Calculations on Ba2BiInSe5 (space group Cmc21) with DFT-HSE06 yield a high-frequency dielectric constant of 7.20, an optical refractive index of 2.68, a birefringence δ of 0.258, a sub-bandgap reflectance of 0.209 and an α_el of 43.9 Å³ per formula unit.
With r²SCAN and r²SCAN+rVV10, we obtain for Bi3SbTe6 (space group P21/m) a high-frequency dielectric constant of 20.9, an ε_0 − ε_∞ of 38.2, an optical refractive index of 4.57, a birefringence δ of 1.052, a sub-bandgap reflectance of 0.411 and an α_el of 73.8 Å³ per formula unit.
Calculations on Cd3ZnTe4 (space group I-42m) with r²SCAN and r²SCAN+rVV10 yield a high-frequency dielectric constant of 7.60, an ε_0 − ε_∞ of 2.90, an optical refractive index of 2.76, a birefringence δ of 0.009, a sub-bandgap reflectance of 0.219 and an α_el of 43.1 Å³ per formula unit.
With DFT-HSE06, we obtain for Tl3AsSe3 (thallium arsenic selenide) (space group R3m) a high-frequency dielectric constant of 10.1, an optical refractive index of 3.17, a birefringence δ of 0.202, a sub-bandgap reflectance of 0.271 and an α_el of 36.1 Å³ per formula unit. Experiment gives Tl3AsSe3 (R3m) a refractive index of 3.15 (single crystal, at 3390 nm, light polarised perpendicular to [100]).